First-principles data

[PET-MAD-S 1.6+D3(BJ) (machine-learned potential)] tetragonal Zn₂AcPN₄ (I4̄2m), ε_biax = +0.75% in the (100) plane: elastic strain energy = 1.007 meV per atom, average in-plane normal stress (+ tensile, − compressive) = 1.716 GPa